{"compound": "Al₄GeS₇", "space_group": "Pmn2₁, No. 31", "method": "r2SCAN", "energy above hull [meV/atom]": 56, "cohesive energy [eV/atom]": 4.27, "density [g/cm³]": 2.34}
{"compound": "Ba2AlPuS5", "space_group": "Cmc21", "method": "r2SCAN+rVV10", "other spins edge below the valence band top [eV]": 1.49, "other spins edge above the conduction band bottom [eV]": 0.39}
{"compound": "PuY₃Rb₃O₈", "space_group": "R3̄m, No. 166", "method": "r2SCAN shifted to the HSE06 gap", "refractive index at long wavelengths": 1.76, "electronic permittivity": 3.11, "refractive index at 589 nm": 1.79, "birefringence at long wavelengths": 0.105, "birefringence at 589 nm": 0.116, "Abbe number": 43}
{"compound": "Pd₃NiBa₂Sb₄", "space_group": "P4̄m2, No. 115", "method": "r2SCAN", "states at the Fermi level per eV per atom of its element (Ba 5d)": 0.46, "states at the Fermi level per eV per atom of its element (Ni 3d)": 1.05, "states at the Fermi level per eV per atom of its element (Pd 4d)": 0.29, "states at the Fermi level per eV per atom of its element (Sb 5s)": 0.046, "states at the Fermi level per eV per atom of its element (Sb 5p)": 0.52}